{"compound": "InSc2N3", "space_group": "Immm", "system": "(010) surface, 9.1 Å film", "method": "WC", "calculated band gap Eg [eV]": 1.15}
{"compound": "Li6CuAl", "space_group": "No. 187", "method": "PET-OMAD-S (machine-learned potential)", "G_VRH [GPa]": 7.67, "VRH Young's modulus [GPa]": 20.88, "elastic constant C11 [GPa]": 34.96, "elastic constant C12 [GPa]": 28.45, "elastic constant C13 [GPa]": 9.53, "elastic constant C33 [GPa]": 61.70}
{"compound": "IrWO5", "space_group": "Amm2", "system": "neutral O vacancy (next to 2 Ir and 1 W), 28-atom cell", "method": "r2SCAN", "DOS near EF (about ±0.4 eV) [states/eV per atom]": 0.298}
{"compound": "TiGe2O6(001)", "space_group": "No. 5", "system": "17.3 Å thick film", "method": "LDA+U", "remark": "doubtful: it includes the strain energy of another functional's geometry", "E_surf [J m-2]": 0.65}
{"compound": "InAlSb2(11-20)", "space_group": "No. 156", "system": "6.7 Å thick film", "method": "r2SCAN", "E_vac − E_VBM [eV]": 5.19}
{"compound": "Cs2SnBrCl2I3", "space_group": "No. 8", "method": "PBE", "average electron effective mass [m_e]": 0.39}
{"compound": "ZB InP(110)", "system": "12.4 Å thick film", "lab value": "ionisation energy 5.69 eV ((110) face, photothreshold)", "method": "PBE+D3", "E_vac − E_VBM [eV]": 5.11}
{"compound": "HfTiVN3(010)", "space_group": "No. 44", "system": "8.7 Å thick film", "method": "optB88-vdW", "vacuum work function [eV]": 2.99}
{"compound": "Co2CuAu3In6", "space_group": "No. 10", "method": "LDA", "remark": "doubtful: it includes the strain energy of another functional's geometry", "E_mix (ref. CoAuIn2 and CuAuIn2, both Cmmm) [meV atom⁻¹]": -13.05}
{"compound": "CdHgTe2", "space_group": "No. 26", "method": "PBEsol", "average volume per atom [Å³/atom]": 34.5}
{"compound": "ScGaN2", "space_group": "No. 166", "system": "point defect Mg(Ga), 1/7 substitution", "method": "PBE", "a [angstrom]": 3.147, "c-axis lattice parameter [angstrom]": 14.99, "average nearest-neighbor distance at the 6-coordinate dopant site [angstrom]": 2.225, "relative variation of the volume per atom [%]": 0.579}
{"compound": "scotlandite (PbSO3)", "system": "(010) surface plane, 8.0 Å thick film", "method": "r2SCAN", "E_vac − E_VBM [eV]": 6.21}
{"compound": "PtCu3", "space_group": "Pm-3m", "system": "(111) surface, 10.8 Å film", "method": "PBE", "E_surf [J m-2]": 1.40}
{"compound": "rocksalt ScP(001)", "space_group": "No. 225", "system": "15.9 Å thick film", "method": "BLYP", "remark": "doubtful: it includes the strain energy of another functional's geometry", "E_surf [J m-2]": 0.48}
{"compound": "MnFeNi(11-20)", "space_group": "No. 156", "system": "3.6 Å thick film", "method": "LDA", "remark": "doubtful", "vacuum work function [eV]": 4.57}
{"compound": "WSSe", "space_group": "No. 187", "system": "point defect Te(Se) (site 2 of 2), 1/16 substitution", "method": "r2SCAN+D3(BJ)", "a [angstrom]": 3.236, "c-axis lattice parameter [angstrom]": 25.64, "average nearest-neighbor distance at the 3-coordinate dopant site [angstrom]": 2.691, "relative variation of the volume per atom [%]": 0.901}